Calculations on interstitial nitrogen in w-AlN (charge -2, spin 1/2, about Cs symmetry, nucleus: Al with 4 N at 1.75 to 1.92 Å, 1.75 Å from the atom with the most spin) with HSE06 (remark: this charge is never the stable one; the isotropic part lacks core polarization) yield a smallest-magnitude principal value of the ²⁷Al hyperfine tensor of -12.0 MHz, a principal ²⁷Al hyperfine coupling of second-largest magnitude of -19.4 MHz and a ²⁷Al principal hyperfine constant Aii (largest in magnitude) of -19.8 MHz.

With HSE06, we obtain for Ge on Al's site next to a vacancy of O in α-Al2O3 (R-3c) (charge -2, spin 1/2, about C1 symmetry, nucleus: Al with 5 O at 1.87 to 2.05 Å, 2.34 Å from the atom with the most spin) (remark: the isotropic part lacks core polarization) a smallest-magnitude principal value of the ²⁷Al hyperfine tensor of 33.4 MHz, a principal ²⁷Al hyperfine coupling of second-largest magnitude of 34.6 MHz and a ²⁷Al principal hyperfine constant Aii (largest in magnitude) of 46.1 MHz.